Calculations on hexagonal NbWTe4 (P-6m2, #187) (uniaxial [1-100] strain of +1%) with rev-vdW-DF2 yield a mean transverse strain of -0.256 %. With GGA-PBEsol, we obtain for rhombohedral Sn<sub>3</sub>PtS<sub>7</sub>Se (R3m, no. 160) (-0.5% uniaxial strain along [0001]) a mean transverse strain of 0.110 %.